Computed values

hybrid DFT (HSE06) gives a Si-on-Ga substitution (Si_Ga) (4-fold site) in gallium vanadium oxide Ga4VO8 [#12] (1/8 substitution) (remark: doubtful: it includes the strain energy of another functional's geometry) an energy of substitution of -2.21 eV. DFT (PBEsol) gives a neutral Sr vacancy (VSr) in strontium manganese phosphide SrMnP [#129] (calculated in a cell of 24 atoms) a mean outward displacement of first-shell atoms from the defect site of -0.004 angstrom and a max. displacement of host atoms of 0.038 angstrom.